* Zr4C2SbTe [P-6m2]: r²SCAN reflectivity at 450 nm 39 %, reflectivity at 550 nm 43 %, reflectivity at 633 nm 53 %, reflectivity at 650 nm 54 %
* A15 PbNb3: r²SCAN reflectivity at 450 nm 55 %, reflectivity at 550 nm 54 %, reflectivity at 633 nm 59 %, reflectivity at 650 nm 59 %
* Zn4Ga2Al [R-3m]: r²SCAN reflectivity at 450 nm 89 %, reflectivity at 550 nm 88 %, reflectivity at 633 nm 88 %, reflectivity at 650 nm 88 %
* Al15Mg2Sr2 [R-3m]: r²SCAN reflectivity at 450 nm 79 %, reflectivity at 550 nm 78 %, reflectivity at 633 nm 78 %, reflectivity at 650 nm 78 %